CoAl (Pm-3m), randomly placed Al atoms on Co sites, 11.8 per 100 lattice sites, or 24% of the Co sites, begun with parallel moments
functional: PBEsol
density: 5.35 g/cm³
volume change from the perfect crystal with as many sites (uncertain by 0.5 points or more): 8.5 %

Rh (Fm-3m, #225), random distribution of Zn on the Rh sublattice, 5.8 defects per 100 lattice sites
functional: PBEsol
density: 12.4 g/cm³
volume change from the perfect crystal with as many sites (uncertain by 0.5 points or more): 0.0 %

RuAl (Pm-3m, #221), random distribution of Ar on the Ru sublattice, 2.8 defects per 100 lattice sites, i.e. 6% of the Ru sublattice
functional: PBEsol
density: 7.64 g/cm³
volume change from the perfect crystal with as many sites (uncertain by 0.5 points or more): 2.6 %

tetragonal (P42/nmc) HfO2 with N on 3.12% of the anion sites and compensating vacancies on 1.56% of the O sites, clamped to the polar phase's (001) plane at 0% biaxial strain, in its own lowest orientation, Hf32O61N2 cell
functional: r2SCAN+rVV10
remark: the tetragonal cell is distorted, and is tetragonal only on average
density: 10.481 g/cm³
effective polar phonon frequency: 259 cm-1

solid In(C9H16NO2)3 (C9H16NO2 has SMILES CCOCCN=C(C)C=C(C)[O-]), molecular solid, P21/c, 4 f.u. per primitive cell, assumed isostructural with the gallium analogue
functional: rev-vdW-DF2
density: 1.362 g/cm³
lattice constant along the unique axis: 8.659 Å

solid Sr2(C9H19N4)4 (C9H19N4 has SMILES CC(=CC(C)=NN(C)C)[N-]N(C)C), molecular crystal, space group P21/c, Z = 2 in the primitive cell
functional: rev-vdW-DF2
density: 1.309 g/cm³
lattice constant along the unique axis: 14.077 Å

solid Al2(C4H11OSi)2(CH2SiMe3)4 (C4H11OSi has SMILES C[Si](C)(C)C[O-], CH2SiMe3 has SMILES C[Si](C)(C)[CH2-]), molecular solid, P-1, 2 f.u. per primitive cell, assumed isostructural with the gallium analogue
functional: rev-vdW-DF2
density: 1.031 g/cm³
lowest optical phonon wavenumber at Γ: 19 cm-1

solid Fe(C11H19Si)2 (C11H19Si has SMILES CC(C)(C)[Si](C)(C)[c-]1cccc1), molecular crystal, space group Pbcn, 4 formula units per primitive cell
functional: rev-vdW-DF2
density: 1.233 g/cm³
shortest lattice constant: 7.038 Å
middle lattice constant: 12.060 Å
longest lattice constant: 26.307 Å